[r²SCAN] LaRuGa2 [P21/m]: ρ × λ (worst axis) = 25.5 ×10⁻¹⁶ Ω m²
[r²SCAN] monoclinic Ni2Rh3Pt4 [C2/m]: ρ × λ (worst axis) = 9.87 ×10⁻¹⁶ Ω m², spin polarization of the current = -21 %
[r²SCAN] orthorhombic YIr2Al10 [Cmcm]: ρ × λ (worst axis) = 37.1 ×10⁻¹⁶ Ω m²
[r²SCAN] Y6SbP2Se3 [C2/m]: ρ × λ (worst axis) = 42.4 ×10⁻¹⁶ Ω m²
[r²SCAN] LaCu6Au6 [Immm]: ρ × λ (worst axis) = 20.3 ×10⁻¹⁶ Ω m²
[r²SCAN] monoclinic Ta3Nb7 [C2/m]: ρ × λ (worst axis) = 5.36 ×10⁻¹⁶ Ω m²
[r²SCAN] orthorhombic CaLaZn4 [Immm]: ρ × λ (worst axis) = 17.9 ×10⁻¹⁶ Ω m²
[r²SCAN] Ba4NiAu [C2/c]: ρ × λ (worst axis) = 54.0 ×10⁻¹⁶ Ω m²
[r²SCAN] trigonal TiMo2NiP4 [P-3m1]: ρ × λ (worst axis) = 28.3 ×10⁻¹⁶ Ω m²
[r²SCAN] hexagonal Ni2Si (dinickel silicide) [P-62m]: ρ × λ (worst axis) = 20.4 ×10⁻¹⁶ Ω m²
[r2SCAN+rVV10] YScTe2 [R3m]: ρ × λ (worst axis) = 53.8 ×10⁻¹⁶ Ω m²
[r²SCAN] Ba3Rh4Cu2 [C2/m]: ρ × λ (worst axis) = 114 ×10⁻¹⁶ Ω m²
[r²SCAN] tetragonal IrPdAl2 [P4/mmm]: ρ × λ (worst axis) = 16.4 ×10⁻¹⁶ Ω m²
[r²SCAN] Ba2Cu [C2/m]: ρ × λ (worst axis) = 35.8 ×10⁻¹⁶ Ω m², spin polarization of the current = -1 %
[r²SCAN] orthorhombic Ca3Zn6Ga5 [Pmmn]: ρ × λ (worst axis) = 27.3 ×10⁻¹⁶ Ω m²
[r²SCAN] tetragonal Ti3Nb [I4/mmm]: ρ × λ (worst axis) = 10.5 ×10⁻¹⁶ Ω m², spin polarization of the current = 22 %
[r²SCAN] Ce5Cr2S12 [C2/m]: ρ × λ (worst axis) = 335 ×10⁻¹⁶ Ω m², spin polarization of the current = 100 %
[r²SCAN] tetragonal YSc3Zn4 [P4/mmm]: ρ × λ (worst axis) = 15.3 ×10⁻¹⁶ Ω m²
[r²SCAN] monoclinic Hf2TiNi3PdAs4 [Pm]: ρ × λ (worst axis) = 294 ×10⁻¹⁶ Ω m²
[r²SCAN] tetragonal Gd2Sc2Ge2O [I4/mmm]: ρ × λ (worst axis) = 52.6 ×10⁻¹⁶ Ω m², spin polarization of the current = 49 %
[r²SCAN] TiPd2 [I4/mmm]: ρ × λ (worst axis) = 22.2 ×10⁻¹⁶ Ω m²
[r²SCAN] MgIrSn [P4/nmm]: ρ × λ (worst axis) = 18.5 ×10⁻¹⁶ Ω m²
[r²SCAN] hexagonal Y7Pd3 [P63mc]: ρ × λ (worst axis) = 42.0 ×10⁻¹⁶ Ω m², spin polarization of the current = 21 %
[r²SCAN] Li2Mg2PdAuGa2 [P-4m2]: ρ × λ (worst axis) = 11.9 ×10⁻¹⁶ Ω m²
[r²SCAN] Mg4PtZn3 [P4/mmm]: ρ × λ (worst axis) = 11.7 ×10⁻¹⁶ Ω m²
[r²SCAN] Sc2Zr4In3N3 [C2/c]: ρ × λ (worst axis) = 69.3 ×10⁻¹⁶ Ω m²
[r²SCAN] monoclinic CrRu2 [Cm]: ρ × λ (worst axis) = 21.2 ×10⁻¹⁶ Ω m²
[r²SCAN] orthorhombic Nb5B6 [Cmmm]: ρ × λ (worst axis) = 14.5 ×10⁻¹⁶ Ω m²
[r²SCAN] tetragonal CoRhGe [P4/nmm]: ρ × λ (worst axis) = 41.7 ×10⁻¹⁶ Ω m², spin polarization of the current = 42 %
[r²SCAN] monoclinic VW4Al [C2/m]: ρ × λ (worst axis) = 19.4 ×10⁻¹⁶ Ω m²
[r²SCAN] Hf2Co2Ga [Immm]: ρ × λ (worst axis) = 25.4 ×10⁻¹⁶ Ω m², spin polarization of the current = 42 %
[r²SCAN] tetragonal SrCoGe3 [I4mm]: ρ × λ (worst axis) = 23.7 ×10⁻¹⁶ Ω m²